Task: estimate the optB88-vdW result for a neutral Al monovacancy (VAl) (site 2 of 3) in In3Al3N4P2 [P1] (24-atom supercell, referenced to the pure elements) (remark: doubtful: it includes the strain energy of another functional's geometry).
Answer: ΔE_f 3.21 eV

Task: estimate the r2SCAN+D3(BJ)-ATM result for neutral In on the Al site (InAl) (site 1 of 4) in InAl3P4 [P-4m2] (32-atom supercell, referenced to the pure elements).
Answer: ΔE_f 0.80 eV

Task: estimate the MS-PBEl result for a neutral Zn monovacancy (VZn) in Cu7Zn [Fm-3m] (in the copper-rich limit, using a cell of 32 atoms) (remark: doubtful: it includes the strain energy of another functional's geometry).
Answer: ΔE_f 1.16 eV

Task: estimate the vdW-DF3-opt2 result for a neutral B interstitial in VW [Pm-3m] (32-atom cell, W-rich) (remark: doubtful: it includes the strain energy of another functional's geometry).
Answer: ΔE_f 0.88 eV

Q: What does PET-OMat-S (machine-learned potential) give for neutral Pd on the S site (PdS) (site 2 of 3) in PdNb2S6 [C2/m] (27-atom supercell, referenced to the pure elements) (remark: doubtful: it includes the strain energy of another functional's geometry)?
A: The ΔE_f is 1.54 eV.

Task: estimate the DFT-LDA result for neutral In on the As site (InAs) (site 3 of 3) in In6P2As3Sb [C2] (36-atom supercell, referenced to the pure elements) (remark: doubtful: it includes the strain energy of another functional's geometry).
Answer: ΔE_f 1.64 eV

Q: What does r2SCAN+SOC give for a neutral In monovacancy (VIn) (site 2 of 3) in BaAg6In6 [C2/m] (26-atom supercell, referenced to the pure elements) (remark: doubtful: it includes the strain energy of another functional's geometry)?
A: The ΔE_f is 1.16 eV.

Q: What does r2SCAN meta-GGA give for neutral Zn on the Ni site (ZnNi) in ScNi4Zn [F-43m] (24-atom supercell, referenced to the pure elements)?
A: The ΔE_f is 0.09 eV.

Task: estimate the r2SCAN meta-GGA result for a neutral Rh monovacancy (VRh) in NbRuRhPt [Pmmm] (32-atom supercell, referenced to the pure elements).
Answer: ΔE_f 2.82 eV

Task: estimate the HSE06 hybrid DFT result for a neutral O interstitial in La4RhPd [P4/mcc] (24-atom cell, from the pure elements) (remark: doubtful: it includes the strain energy of another functional's geometry).
Answer: ΔE_f -4.90 eV

Q: What does MACE-MPA-0 (machine-learned potential) give for a neutral C interstitial in Si11C [P-4m2] (48-atom cell, Si-rich)?
A: The ΔE_f is 1.25 eV.

Task: estimate the DFT (PBEsol) result for neutral interstitial Sb (Sb_i) in Pd7InSb2As2 [C2/m] (48-atom supercell, referenced to the pure elements).
Answer: ΔE_f 0.45 eV

Q: What does DFT-LDA give for a neutral In monovacancy (VIn) in ScInZnSe3 [Cmcm] (36-atom supercell, referenced to the pure elements)?
A: The ΔE_f is 0.76 eV.

Q: What does r2SCAN meta-GGA give for a neutral As monovacancy (VAs) (site 4 of 4) in Al3As2Sb [Pm] (48-atom supercell, referenced to the pure elements)?
A: The ΔE_f is 4.43 eV.

Task: estimate the DFT-LDA result for a neutral Pt monovacancy (VPt) (site 1 of 4) in Hf2Pt9Sb [P4/mmm] (24-atom supercell, referenced to the pure elements) (remark: doubtful: it includes the strain energy of another functional's geometry).
Answer: ΔE_f 1.00 eV

Q: What does r2SCAN meta-GGA give for a neutral vanadium monovacancy (v_V) in V4PS8 [F-43m] (26-atom supercell, referenced to the pure elements) (remark: doubtful: it includes the strain energy of another functional's geometry)?
A: The ΔE_f is 2.51 eV.

Q: What does MS1 give for a neutral Se monovacancy (VSe) (site 4 of 7) in SnPt3SSe7 [P3m1] (36-atom supercell, referenced to the pure elements) (remark: doubtful: it includes the strain energy of another functional's geometry)?
A: The ΔE_f is 1.77 eV.

Task: estimate the r2SCAN meta-GGA result for neutral S on the Au site (SAu) in AuCu2AlS4 [I-42m] (32-atom supercell, referenced to the pure elements).
Answer: ΔE_f 1.35 eV

Q: What does r2SCAN meta-GGA give for a neutral interstitial N atom (N_i) in HfPt7 [C2/m] (in the platinum-rich limit, using a cell of 32 atoms)?
A: The ΔE_f is 2.93 eV.

Task: estimate the MS-B86bl result for a neutral Si vacancy (next to 4 Si, 2 Ti and 2 Zr) in ZrTiCu2Si4 [P4mm] (32-atom cell, from the pure elements) (remark: doubtful: it includes the strain energy of another functional's geometry).
Answer: ΔE_f 2.11 eV

Task: estimate the r2SCAN meta-GGA result for a neutral P monovacancy (VP) in Sc2PAs [R-3m] (28-atom supercell, referenced to the pure elements).
Answer: ΔE_f 3.45 eV

Task: estimate the DFT (PBEsol) result for a neutral Ti monovacancy (VTi) (8-fold site) in Ti5Te8 [C2/m] (in the tellurium-rich limit, using a cell of 26 atoms).
Answer: ΔE_f -0.65 eV

Q: What does r2SCAN meta-GGA give for a neutral Pd monovacancy (VPd) (site 1 of 4) in ScCr2Pd9 [P4/mmm] (48-atom supercell, referenced to the pure elements) (remark: not the ground state)?
A: The ΔE_f is 1.59 eV.

Q: What does r2SCAN+rVV10 give for a neutral N monovacancy (VN) in aureolin (K3CoN6O12) (44-atom supercell, referenced to the pure elements)?
A: The ΔE_f is 1.31 eV.

Task: estimate the r2SCAN+SOC result for neutral Au on the Zr site (AuZr) in Zr3Rh2AuAl3 [P-62m] (27-atom supercell, referenced to the pure elements) (remark: doubtful: it includes the strain energy of another functional's geometry).
Answer: ΔE_f 1.81 eV

Q: What does r2SCAN meta-GGA give for neutral Te on the Zn site (TeZn) in K2ZnTe2 [C2/c] (30-atom supercell, referenced to the pure elements)?
A: The ΔE_f is 2.31 eV.

Q: What does r2SCAN meta-GGA give for neutral Zn on the As site (ZnAs) in GdZnAsO [P4/nmm] (32-atom supercell, referenced to the pure elements) (remark: doubtful)?
A: The ΔE_f is 2.62 eV.

Q: What does PET-OMAD-S (machine-learned potential) give for neutral interstitial Ge (Ge_i) in Ge2STe [R3m] (28-atom supercell, referenced to the pure elements)?
A: The ΔE_f is 1.39 eV.

Task: estimate the DFT (PBEsol) result for a neutral Mg vacancy (site 2 of 3) in Mg5Y3 [Cmmm] (32-atom cell, Y-rich).
Answer: ΔE_f 1.28 eV

Task: estimate the HSE06 hybrid DFT result for a neutral S monovacancy (VS) (next to 3 La and 3 Y) in La3Y5S8 [R-3m] (32-atom supercell, referenced to the pure elements) (remark: doubtful: it includes the strain energy of another functional's geometry).
Answer: ΔE_f 4.52 eV

Task: estimate the r2SCAN meta-GGA result for neutral interstitial Se (Se_i) in Rb2Ag2ZrSe2Te2 [C2] (36-atom supercell, referenced to the pure elements).
Answer: ΔE_f 0.45 eV

Task: estimate the DFT (PBEsol) result for neutral Ag on the Al site (AgAl) (site 4 of 4) in AgGa2Al5 [C2/m] (32-atom supercell, referenced to the pure elements).
Answer: ΔE_f -0.11 eV